crystal, case, functional, GS spin multiplicity
gaseous Ru(OAc)2⁻, anion of: bis(acetato)ruthenium, ωB97M-V//ωB97X-D3(BJ), 2